{"formula": "NaCu2Br3", "sg": "Cmcm", "xc": "MACE-MPA-0 (machine-learned potential)", "lowest optical-branch frequency at the BZ center (negative for an imaginary mode) [cm⁻¹]": -33.32}
{"formula": "Hf2ZrTi2O10", "sg": "R3m, no. 160", "xc": "r2SCAN", "hole effective mass (harmonic mean over directions) [m₀]": 0.719}
{"formula": "Cr2CN", "sg": "R-3m, no. 166", "case": "no spin", "xc": "AM05", "N(E) within ~0.2 eV of EF [states/eV per atom]": 1.385, "avg. Fermi velocity vF [10⁵ m/s]": 2.169}
{"formula": "Nb3CN2", "sg": "Pmmn", "case": "-2% biaxial strain in the (001) plane", "xc": "PET-OMAD-S (machine-learned potential)", "V/N [A^3/atom]": 10}
{"formula": "LuVO3", "sg": "Pm-3m", "case": "on the lattice of LaVO3", "xc": "TPSS", "calculated electronic band gap [eV]": 0.0}
{"formula": "ScVMnCo", "sg": "P4mm, no. 99", "xc": "PBE", "calculated electronic band gap [eV]": 0.0}
{"formula": "Sr2CrN3", "sg": "P-1", "case": "at 12 GPa", "xc": "r2SCAN", "longest N–neighbour distance in the first coordination sphere [Å]": 1.852, "relative volume change [%]": -9.537}
{"formula": "HfPtSe4", "sg": "P2/m, no. 10", "xc": "PBE", "remark": "doubtful: it includes the strain energy of another functional's geometry", "formation energy from the elements [eV atom⁻¹]": -0.8}
{"formula": "CoNiCuAl3", "sg": "Pm, no. 6", "case": "-2.25% biaxial strain in the (010) plane, other dimensions held", "xc": "PBEsol", "N(E) within ~0.4 eV of EF [states/eV per atom]": 0.416, "spin polarisation near the Fermi level [%]": -4.10, "maximum site-projected spin moment [Bohr magnetons]": 0.325, "mean in-plane stress σ∥ (positive = tensile) [GPa]": -8.788}
{"formula": "LuPd2", "sg": "I4/mmm, no. 139", "xc": "WC", "remark": "doubtful", "avg. Fermi velocity vF [10⁵ m/s]": 3.946}
{"formula": "BiRuO3", "sg": "R3c, no. 161", "xc": "vdW-DF-C09", "N(E) within ~0.2 eV of EF [states/eV per atom]": 0.646}
{"formula": "cotunnite-type SnCl2", "sg": "Pnma", "xc": "GLLB-SC", "hole effective mass (harmonic mean over directions) [m₀]": 1.306}
{"formula": "KLaZrTiO6", "sg": "P2/m, no. 10", "xc": "PET-OMat-S (machine-learned potential)", "V/N [A^3/atom]": 13}
{"formula": "Ga6AlN3As4", "sg": "R3m", "case": "+1% biaxial strain in the (0001) plane", "xc": "PBE+D3(BJ)", "V/N [A^3/atom]": 18}
{"formula": "diindium trioxide", "sg": "Pnma, no. 62", "xc": "r²SCAN+D3(BJ)", "remark": "doubtful: it includes the strain energy of another functional's geometry", "structural energy difference relative to the Pbcn form [meV per atom]": 190.5}
{"formula": "HfWO5", "sg": "Amm2, no. 38", "xc": "HSEsol", "remark": "doubtful: the step to a band edge, which was taken from another method's bands, may not hold here", "calculated electronic band gap [eV]": 1.0}
{"formula": "Ni2Al5", "sg": "R-3m, no. 166", "case": "+1.6% biaxial strain in the (0001) plane, other dimensions held", "xc": "PBE", "N(E) within ~0.2 eV of EF [states/eV per atom]": 0.393}
{"formula": "Y3AlN4", "sg": "P3m1", "xc": "LDA", "remark": "doubtful", "hole effective mass (harmonic mean over directions) [m₀]": 1.911}
{"formula": "CuTe", "sg": "P63/mmc", "xc": "MACE-MPA-0 (machine-learned potential)", "remark": "doubtful: it includes the strain energy of another functional's geometry", "structural energy difference relative to the Pmmn form [meV per atom]": 99.15}
{"formula": "W4Mo2Ir3Ag3", "sg": "Pm, no. 6", "xc": "r2SCAN", "formation energy from the elements [eV atom⁻¹]": 0.3}
{"formula": "Mn3SnN", "sg": "P-4m2, no. 115", "xc": "PBEsol", "remark": "doubtful: it includes the strain energy of another functional's geometry", "formation energy from the elements [eV atom⁻¹]": -0.3}
{"formula": "SrLaGaO4", "sg": "I4mm", "case": "-0.75% biaxial strain in the (110) plane", "xc": "PBE+D3", "V/N [A^3/atom]": 13}
{"formula": "ScGa2N3", "sg": "Imm2, no. 44", "xc": "MACE-MPA-0+D3(BJ) (machine-learned potential)", "V/N [A^3/atom]": 12}
{"formula": "NaNbN2", "sg": "R-3m, no. 166", "case": "+2% biaxial strain in the (0001) plane", "xc": "PBEsol", "remark": "doubtful", "hole effective mass (harmonic mean over directions) [m₀]": 0.304}
{"formula": "strontium titanium trioxide", "sg": "P4mm, no. 99", "case": "at 1.5 GPa", "xc": "GW (G₀W₀@PBE)", "calculated electronic band gap [eV]": 3.4, "expt.": "SrTiO3 (Pm-3m) at ambient pressure: band gap = 3.2 eV (298 K)"}
{"formula": "HfNi2Si2", "sg": "I4/mmm, no. 139", "xc": "PBE+SOC", "N(E) within ~0.2 eV of EF [states/eV per atom]": 0.536}
{"formula": "AlB3N4", "sg": "Imm2, no. 44", "case": "at 1.5 GPa", "xc": "LDA", "remark": "doubtful", "hole effective mass (harmonic mean over directions) [m₀]": 1.107}
{"formula": "LiCaMg2", "sg": "P4/mmm", "case": "+3.6% biaxial strain in the (001) plane, other dimensions held", "xc": "MACE-MPA-0 (machine-learned potential)", "remark": "without LO-TO splitting", "highest optical phonon frequency at Γ [cm⁻¹]": 265}
{"formula": "GaAlP2", "sg": "P-4m2, no. 115", "xc": "PBEsol", "lattice parameter a [Å]": 3.858, "unit cell dimension c [Å]": 5.452, "ρ [g/cm3]": 3.246, "mean nearest-neighbour (NN) spacing [Å]": 2.361, "shortest bond length from Al to its first coordination sphere [Å]": 2.363, "longest Al–neighbour distance in the first coordination sphere [Å]": 2.363}
{"formula": "In4TeSeS2", "case": "freestanding sheet, +2% uniaxial strain in its plane, at right angles to a shortest lattice vector", "xc": "optB86b-vdW", "remark": "doubtful", "E_vac − E_CBM [eV]": 4.8}
{"formula": "ruthenium ditelluride", "sg": "Pa-3, no. 205", "xc": "WC", "remark": "doubtful: the gap is so narrow that the bands may be crossed or inverted", "calculated lowest direct band-gap energy E_dir [eV]": 0.317}
{"formula": "TiSn3S7Se", "sg": "P3m1, no. 156", "case": "-1.6% uniaxial strain along [1-100]", "xc": "PBE+D3(BJ)", "average transverse strain [%]": 0.397}